Calculated properties

HSE06-D3(BJ)//r2SCAN+rVV10 predicts that the etch step (*O)2SiF2 + Cl2(g) → (*O)SiClF2 + *OCl (Cl2 breaking the Si-O back bond; once the site has reacted with 1 HF) on amorphous SiO2 with 1.4 free OH per nm² (at the Si that starts bonded to F at 1.58, F at 1.58, O at 1.59 and O at 1.60 Å, whose 1.59 Å bond breaks, 1.45 nm² cell) (remark: one patch of a glass that a learned potential made; one site of one small amorphous model; the surface is metastable, as it has a lower form) has a computed gap of the thin slab with its surface states (before the step) of 7.01 eV, a highest occupied level of the slab (before the step, relative to vacuum) of -9.08 eV, a lowest unoccupied level of the slab (before the step, relative to vacuum) of -2.07 eV, a computed gap of the thin slab with its surface states (at the transition state) of 4.67 eV and a computed gap of the thin slab with its surface states (with the products adsorbed) of 5.43 eV.

r2SCAN+rVV10 gives a perovskite cell of 8 BaTiO3 units with 7 of its titanium atoms replaced by tin (one quasi-random cell, stress-free, space group Pm-3m) (remark: not checked against measurements) a share of O in the valence band edge of 0.99, a share of Sn in the conduction band edge of 0.59 and a share of O in the conduction band edge of 0.37.

r2SCAN+rVV10 predicts that the reaction F(g) → F(surface) on initially bare Si0.5Ge0.5(100), with buckled dimers (p(2×2)), after adsorbing 4.9 F per nm² (1.23 nm² surface cell) (remark: this method missed its lab check on metals; a rebuilt layer, which a real surface needn't reach; one random arrangement of the alloy) has a mean reaction energy (from zero up to this coverage) of -5.35 eV.

r2SCAN+rVV10 predicts that the reaction Ta-O + H2O → Ta-OH + H-O of one molecule with one Ta-O bond in a-Ta2O5 (before the molecule arrives at one representative 2.05 Å Ta–O bond, attacked Ta coordinated by 6 O, leaving O by 3 Ta at 108° and 124° to that bond) (remark: a learned potential made the glass) has a Bader charge of the attacked Ta of 2.92 e and a Bader charge of the leaving O of -1.26 e.

HSE06 on r2SCAN+rVV10 geometries gives Al0.67Sc0.33N with 6.25% cation-site Ge doping compensated by 2.08% cation-site vacancies in the layered-hexagonal (h-BN-type) phase, layers held planar (cell and ions relaxed to zero stress, single Al28Sc16Ge3N48 SQS cell) (remark: this method missed its lab check) a computed band gap (counting any defect levels) of 3.2 eV.

r2SCAN on HSE06 geometries gives a vacancy of Hf in HfO2 in Pca21 (charge -1, spin 1/2, about C1 symmetry, nucleus: O with 1 O at 1.32 Å and 2 Hf at 2.26 to 2.39 Å, 1.32 Å from the atom with the most spin) (remark: the state is in doubt; the electron may be partly the host's own) a quadrupole coupling eQVzz/h of ¹⁷O of -14.4 MHz and a net spin on the atom (in its Voronoi cell) of 0.326 electrons.

HSE06 on r2SCAN geometries gives an O atom (bonded to 1 In and 2 Ga; 2.95 Å from the defect) at interstitial H (charge -1; as a hydroxyl; nearest metals Zn at 2.5 Å, Ga at 2.6 Å, In at 2.8 Å, In at 2.9 Å and In at 3.0 Å) in amorphous In-Ga-Zn-O (In:Ga:Zn = 2:3:1) (remark: such values missed their lab check; a learned potential made the glass; metals trap two of the electrons, and in HSE06 such forms are almost never as stable as charge +1; includes a lasting rearrangement of the glass) a quadrupole coupling C_Q of ¹⁷O of 5.12 MHz.

r2SCAN with semicore states gives a Ga atom (bonded to 4 O at 1.81 to 1.88 Å) in amorphous In-Ga-Zn-O (In:Ga:Zn = 1:2:1) (quenched, defect-free, sample ID 2) (remark: such values missed their lab check; a learned potential made the glass) a quadrupole coupling C_Q of ⁷¹Ga of 18.6 MHz.

LAK on r2SCAN geometries gives an O atom (bonded to 4 In; 2.99 Å from the defect) at an O vacancy holding two H (charge +2; as one H on metal and a hydroxyl; the missing O was bonded to 2 In and 2 Ga; nearest metals Ga at 2.0 Å, In at 2.2 Å, Ga at 2.2 Å, In at 2.7 Å and Ga at 3.4 Å) in amorphous In-Ga oxide (In:Ga = 3:1) (remark: such values missed their lab check; a learned potential made the glass; the sign means little, as η is near 1) a quadrupole coupling C_Q of ¹⁷O of 1.35 MHz.

ωB97M-V//ωB97X-D3(BJ) gives the reaction GeH(OH)(g) → Ge(OH)(g) + H(g) (remark: not checked against measurements) a bond dissociation energy at 0 K of 2.85 eV.

r2SCAN meta-GGA gives O_i diffusion in TiSi2 in Cmcm (highest saddle point on the [001] migration path, O adjacent to 3 Si and 1 Ti) a shortest O-Si distance of 1.68 Å, a shortest O-Ti distance of 2.02 Å, a distance of O from the nearest ideal Si site of 1.12 Å and a length of O's hop of 1.34 Å.

r2SCAN on r2SCAN+rVV10 geometries gives a B atom (bonded to 3 Cl, and to 3 W of the surface) of intact adsorbed BCl3 on W(110) (clean surface) (coverage 0.88 × 10¹⁴ cm⁻²) (remark: at best metastable, as a reacted form is lower) a Bader charge of B (ground state) of 1.09 e, a Bader charge of B (with the core hole, counting its charge) of -0.02 e and an adsorbate's gain of Bader electrons with the core hole (which overstates the charge transfer) of 0.88.

B2GP-PLYP-D3(BJ)//ωB97X-D3(BJ) predicts that gaseous Ta(NtBu)(NH2)2 (name: diamido(tert-butylimido)tantalum) (remark: not checked against measurements) has a vertical ionization energy of 6.69 eV, an adiabatic ionization energy of 6.14 eV, a vertical electron affinity of 0.52 eV, an adiabatic electron affinity of 0.60 eV and an anion vertical detachment energy of 0.57 eV.

r2SCAN + a Boltzmann size-effect model gives LiPt in P-6m2 ((10-11) single crystal, in-plane transport perpendicular to [-12-10], fully diffuse surface scattering (p = 0)) (remark: not checked against measurements; its bulk resistivity comes from a calculation that missed its lab check) a square-wire resistivity at 295 K (5 nm wide) of 72.4 μΩ cm, a square-wire resistivity at 295 K (10 nm wide) of 40.8 μΩ cm and a square-wire resistivity at 295 K (20 nm wide) of 25.0 μΩ cm.

r2SCAN meta-GGA predicts that wurtzite GaN with 16.7% Gd on the cation sublattice ((0001) film, biaxial strain ε = -3%, one quasi-random cation arrangement in a Ga40Gd8N48 cell) (remark: not checked against measurements) has an electromechanical coupling kt² of 0.7 %.

binary-encounter-Bethe (BEB) theory on Hartree-Fock orbitals with an ωB97M-V threshold gives gaseous Si(nPr)(OMe)3 (name: trimethoxy(propyl)silane) (remark: not checked against measurements) a total electron-impact ionization cross section at 70 eV of 22.7 Å², a total electron-impact ionization cross section at 100 eV of 22.6 Å², a total electron-impact ionization cross section at 200 eV of 18.5 Å², a total electron-impact ionization cross section at 500 eV of 11.1 Å² and a total electron-impact ionization cross section at 1000 eV of 6.75 Å².

RPBE//r2SCAN+rVV10 gives the reaction CH3* + H* → CH4(g) (recombinative desorption) at neighbouring atoms of two dimers in one row (Si-CH3 and Si-H) on otherwise H-covered Si(001)-2×1 (2.36 nm² cell) (remark: r2SCAN+rVV10 missed its lab check on barriers; a state with two lone dangling bonds may have a lower, spin-polarized form) an activation barrier of 2.92 eV and a reverse barrier (from the adsorbed products) of 1.15 eV.

ωB97X-D3(BJ) predicts that gaseous TaF3Cl⁺ (singlet, cation of: chlorotrifluorotantalum) has a Ta-F distance (center to ligand) of 1.807 Å, a Ta-Cl distance of 2.197 Å, a Cl-Ta-F angle of 109 degrees and a F-Ta-F angle of 110 degrees.

r2SCAN+rVV10 on rescaled r2SCAN geometries predicts that hydrogen trapped by the ruthenium vacancy in RuSi in Pm-3m (remark: not checked against measurements) has a log10 of the vacancies per host atom needed to trap half of the H (100 °C) of -14.3, a log10 of the vacancies per host atom needed to trap half of the H (400 °C) of -8.0 and a log10 of the vacancies per host atom needed to trap half of the H (800 °C) of -5.1.

r2SCAN+rVV10 predicts that the etch step *NbF4 + *F → NbF5(g) (the Nb is an adatom, and takes F from the terrace) on Nb(110) with 7.3 F per nm² on its terrace (1.23 nm² cell) (remark: not checked against measurements) has a reaction energy (to the separated products) of 3.80 eV, a reaction energy (to the adsorbed products, before desorption) of 0.63 eV, a desorption energy of the gaseous product of 3.17 eV, a reaction energy (to the adsorbed product in its lowest form found) of 0.55 eV and a desorption energy of the gaseous product (from its lowest adsorbed form found) of 3.25 eV.

unimolecular rate theory on ωB97M-V//PBE0-D3(BJ) gives gaseous Zn(C2H5)(acac) (10 Pa in 100 Pa of N2, acac: acetylacetonate) (remark: this method missed its lab check on main-group rates) a log10 of the total one-step unimolecular decomposition rate in s⁻¹ (100 °C) of -15.8, a log10 of the total one-step unimolecular decomposition rate in s⁻¹ (200 °C) of -9.8, a log10 of the total one-step unimolecular decomposition rate in s⁻¹ (300 °C) of -5.8, a log10 of the total one-step unimolecular decomposition rate in s⁻¹ (400 °C) of -2.6 and a temperature at which the total one-step unimolecular decomposition rate reaches 0.01 s⁻¹ of 420 °C.

detailed balance with unit sticking on RPBE//rev-vdW-DF2 gives NH3(ads) on CoAl(110) with Al/Co termination (remark: the same calculation in rev-vdW-DF2 missed its lab check on binding energies) a log10 of the desorption rate constant in s⁻¹ (200 °C) of 11.3, a log10 of the desorption rate constant in s⁻¹ (300 °C) of 12.0 and a log10 of the desorption rate constant in s⁻¹ (400 °C) of 12.5.

HSE06 (relaxed in HSE06) predicts that O_i in a-Ga-Zn-O (Ga:Zn = 1:2) (at a site where it rests at charge 0 as a peroxide ion, with O bonded to Zn at 1.97 Å, Ga at 2.21 Å, Zn at 2.24 Å, and O bonded to Zn at 1.93 Å, Zn at 2.00 Å) (remark: a learned potential made the glass; not checked against measurements, and a related check on crystals missed; one site in one model; includes a lasting rearrangement of the glass) has a transition level below conduction band (-1/-2) of 1.49 eV, a transition level above valence band (0/-2) of 1.63 eV and a transition level above valence band (-1/-2) of 1.29 eV.

rev-vdW-DF2 gives the reaction Ta((CH3)3CN)(N(CH3)2)3* → Ta((CH3)3CN)(CH3NCH2)(N(CH3)2)2* + H* on Al-terminated Al3Ta(110) (remark: the barrier may be too low, as DFT didn't follow the whole path) a C-H distance in the transition state (breaking bond) of 2.02 Å, a magnitude of the transition state's imaginary frequency (rigid slab) of 165 cm-1 and a zero-point correction to the forward barrier of -0.16 eV.